DFT results

rev-vdW-DF2 gives CCHCH2CHCCHC adsorbed on Pt(111) a total net Bader charge summed over the adsorbate atoms of -0.38 e, an adsorption-induced work function change at a coverage of one adsorbate per 1.29 nm² of -1.01 eV and a highest harmonic wavenumber of the adsorbate of 3041 cm⁻¹.
rev-vdW-DF2 gives AlCl2 adsorbed on Al/Cu-terminated θ-CuAl2(101) (remark: this method missed its lab check) a formation energy with Al(s), HCl(g) and H2(g) as reference states of -3.00 eV.
PBEsol predicts that the band of the symmetric Si-O stretch of O bonded to C and Si (mixed with the skeletal bend at Si bonded to C and three O; one mode per cell) at the reacting site after the step O-H* + SiPh(OMe)3 → O-SiPh(OMe)2* + MeOH on α-cristobalite SiO2(101) with 4.9 single silanols per nm² (1.6 nm² cell) (remark: another conformer than in r2SCAN+rVV10; the product may have lower forms) has an average interatomic distance in the bonds that stretch of 1.656 Å.
rev-vdW-DF2 predicts that Ni(CH2CHCH2)2* → Ni(CH2CHCH2)(CH2CHCH)* + H* on Ni-precovered, Si-terminated NiSi2(111) (15.6 Ni/nm²) (in-plane cell area 1.15 nm²) (remark: this method missed its lab check on clean surfaces' barriers; the barrier may be too low, as DFT didn't follow the whole path; it binds differently on the clean surface) has a transition-state energy relative to that on the clean surface, both referenced to the gas phase of -0.36 eV.